DFT results

the gas-phase reaction AlCl2(OEt) → AlCl2(OH) + C2H4 by transition-state theory on r2SCAN-D4//PBE0-D3(BJ) (remark: not checked against measurements) → decadic logarithm of k∞ in s⁻¹ at a temperature of 200 °C -13.7, decadic logarithm of k∞ in s⁻¹ at a temperature of 300 °C -9.0, decadic logarithm of k∞ in s⁻¹ at a temperature of 400 °C -5.6
the gas-phase reaction Ti(NHMe)(OMe)3 → TiH(OMe)3 + HN=CH2 by transition-state theory on r2SCAN-D4//PBE0-D3(BJ) (remark: not checked against measurements; the saddle lies below the separated products) → decadic logarithm of k∞ in s⁻¹ at a temperature of 200 °C -9.2, decadic logarithm of k∞ in s⁻¹ at a temperature of 300 °C -5.4, decadic logarithm of k∞ in s⁻¹ at a temperature of 400 °C -2.7
the gas-phase reaction Mg(NEt2)2 → MgH(NEt2) + EtN=CHMe by transition-state theory on ωB97M-V//PBE0-D3(BJ) (remark: not checked against measurements; the saddle lies below the separated products) → decadic logarithm of k∞ in s⁻¹ at a temperature of 200 °C -0.8, decadic logarithm of k∞ in s⁻¹ at a temperature of 300 °C 1.7, decadic logarithm of k∞ in s⁻¹ at a temperature of 400 °C 3.5
gas-phase reaction Cd(NEt2)2 → Cd(NHEt)(NEt2) + C2H4 by transition-state theory on ωB97M(2)//PBE0-D3(BJ) (remark: not checked against measurements; a lower saddle may have been missed) → decadic logarithm of k∞ in s⁻¹ at a temperature of 200 °C -15.0, decadic logarithm of k∞ in s⁻¹ at a temperature of 300 °C -10.0, decadic logarithm of k∞ in s⁻¹ at a temperature of 400 °C -6.5
the gas-phase reaction P(NEtMe)3 → P(NHMe)(NEtMe)2 + C2H4 by transition-state theory on r2SCAN-D4//PBE0-D3(BJ) (remark: not checked against measurements) → decadic logarithm of k∞ in s⁻¹ at a temperature of 200 °C -16.3, decadic logarithm of k∞ in s⁻¹ at a temperature of 300 °C -11.2, decadic logarithm of k∞ in s⁻¹ at a temperature of 400 °C -7.5
the gas-phase reaction SnMe3(nPr) → SnHMe3 + propene by transition-state theory on r2SCAN-D4//PBE0-D3(BJ) (remark: not checked against measurements) → decadic logarithm of k∞ in s⁻¹ at a temperature of 200 °C -18.9, decadic logarithm of k∞ in s⁻¹ at a temperature of 300 °C -13.3, decadic logarithm of k∞ in s⁻¹ at a temperature of 400 °C -9.3
gas-phase reaction CuEt → CuH + C2H4 by transition-state theory on PBE0-D3(BJ) (remark: not checked against measurements) → decadic logarithm of k∞ in s⁻¹ at a temperature of 200 °C -6.9, decadic logarithm of k∞ in s⁻¹ at a temperature of 300 °C -3.5, decadic logarithm of k∞ in s⁻¹ at a temperature of 400 °C -1.0
gas-phase reaction Se(OiPr)2 → Se(OH)(OiPr) + propene by transition-state theory on ωB97M-V//PBE0-D3(BJ) (remark: not checked against measurements) → decadic logarithm of k∞ in s⁻¹ at a temperature of 200 °C -12.5, decadic logarithm of k∞ in s⁻¹ at a temperature of 300 °C -7.8, decadic logarithm of k∞ in s⁻¹ at a temperature of 400 °C -4.6